Simulation summary

Crystal; Symmetry; Theory; Result
triclinic CsGaH₃; #2; r2SCAN; "mean Bader charge (Cs) 0.83 e; mean Bader charge (Ga) 0.66 e; mean Bader charge (H) -0.50 e"
AgMgTe2; Amm2; r2SCAN+rVV10; "reflectance (450 nm) 19 %; reflectance (550 nm) 22 %; reflectance (633 nm) 38 %; reflectance (650 nm) 42 %"